DFT results

## Si(111) terminated with one H per outermost Si atom, etch step (*Si)GeI3 + HF(g) → *SiH + GeI3F(g) (HF breaking the last Ge-Si back bond), lateral cell area of 1.15 nm²
transition-state theory on HSE06-D3(BJ)//r²SCAN+rVV10 results
remark: r2SCAN+rVV10 missed its lab check on barriers
log10 of the rate per vacant site in s⁻¹ for barrier crossing from the gas phase, 1 Torr and 25 °C: -35.7
log10 of the rate per vacant site in s⁻¹ for barrier crossing from the gas phase, 1 Torr and 250 °C: -19.2
log10 of the rate per vacant site in s⁻¹ for barrier crossing from the gas phase, 1 Torr and 600 °C: -10.2
log10 of the surface reaction rate constant in s⁻¹ at 25 °C, from the adsorbed state: -30.3
log10 of the surface reaction rate constant in s⁻¹ at 250 °C, from the adsorbed state: -12.3

## α-cristobalite SiO2(101) with 4.9 single Si-OH groups per nm², reaction O-H* + MoOCl4 → O-MoOCl3* + HCl (first ligand exchange), 1.63 nm² slab cell
transition-state theory on RPBE//r²SCAN+rVV10 results
remark: r2SCAN+rVV10 missed its lab check on barriers; the products lie above the transition state
log₁₀ of the rate of crossing the barrier from the gas, per free site, in s⁻¹, at p = 1 Torr and T = 100 °C: -9.8
log₁₀ of the rate of crossing the barrier from the gas, per free site, in s⁻¹, at p = 1 Torr and T = 200 °C: -7.6
log₁₀ of the rate of crossing the barrier from the gas, per free site, in s⁻¹, at p = 1 Torr and T = 300 °C: -6.2
log₁₀ of the rate of crossing the barrier from the gas, per free site, in s⁻¹, at p = 1 Torr and T = 400 °C: -5.1

## otherwise H-passivated Si(001)-2×1 surface, reaction C2H4(g) → C2H4* (addition to dangling bonds; one C atom bonds to each site) at the two atoms of one dimer (bare Ge and bare Ge), 2.36 nm² slab cell
transition-state theory on HSE06-D3(BJ)//r²SCAN+rVV10 results
remark: r2SCAN+rVV10 missed its lab check on barriers
log₁₀ of the rate of crossing the barrier from the gas, per free site, in s⁻¹, at p = 1 Torr and T = 400 °C: 4.0
log₁₀ of the rate of crossing the barrier from the gas, per free site, in s⁻¹, at p = 1 Torr and T = 600 °C: 3.6
log₁₀ of the rate of crossing the barrier from the gas, per free site, in s⁻¹, at p = 1 Torr and T = 800 °C: 3.3
log₁₀ of the rate of crossing the barrier from the gas, per free site, in s⁻¹, at p = 1 Torr and T = 1000 °C: 3.2
log10 of the surface reaction rate constant in s⁻¹, starting from the adsorbed state, at 400 °C: 9.7
log10 of the surface reaction rate constant in s⁻¹, starting from the adsorbed state, at 600 °C: 10.3